Simulation summary

Na₃PSe₂S₂ (#18), gap: G0W0, wavelength: 365, thickness: 500 by r2SCAN with independent particles and G0W0's gap, at 365 nm => refractive index n at 365 nm (below the direct band gap) 2.21, birefringence Δn at 365 nm for a photon energy below the direct gap 0.030